Computed values

Within rVV10, FeSi2 [P4/mmm] (+2% uniaxial strain along [001], other dimensions held) (remark: without LO-TO splitting) is found to have a top optical phonon of 492 cm-1. Li4CuPBrCl [Imm2] was studied in PBEsol, where its hole mass (harmonic mean over directions) equals 0.835 m_e. Hf₂GeAs₃ [P4̄m2] was studied in SevenNet-0 (machine-learned potential), where its energy of formation equals -0.72 eV/atom. LaRu₂In₂C (lanthanum ruthenium indium carbide) [P4/mmm] was studied in PET-OMAD-S (machine-learned potential) (remark: without LO-TO splitting), where its top optical phonon equals 367 cm-1. Within r²SCAN, Mg4ZnAl [I422] is found to have a volume of 20.2 Å³/atom. BaCdBiBr (barium cadmium bismuth bromide) [R3̄m] was studied in PET-OMAD-S (machine-learned potential) (remark: without LO-TO splitting), where its top optical phonon equals 120 cm-1. Within HSE06+BSE, CsBa2TaO5 [Immm] is found to have a binding energy of the lowest direct exciton of 0.731 eV, an energy of the lowest bright exciton of 4.330 eV and a refractive index at 589 nm with excitons of 2.135. Within r²SCAN, MgCd₂Zn₂S₅ (magnesium cadmium zinc sulfide) [Imm2] (remark: without LO-TO splitting) is found to have a top optical phonon of 390 cm-1. LiZnBiF₆ (lithium zinc bismuth fluoride) [P3] was studied in r²SCAN (remark: without LO-TO splitting), where its top optical phonon equals 447 cm-1. Au2ZnSiS2Se2 [C2] was studied in MACE-MPA-0 (machine-learned potential), where its bulk modulus equals 45 GPa. Within r²SCAN, Ga₄CO₄ [I4̄] ([110] axis strained uniaxially by +0.5%) is found to have an energy relative to the unstrained cell of 0.128 meV/atom and a uniaxial stress, positive in tension of 0.635 GPa. the Co-Li-Sn compound Co₂LiSn [Fm3̄m] was studied in r2SCAN+rVV10, where its volume equals 12.6 Å³/atom.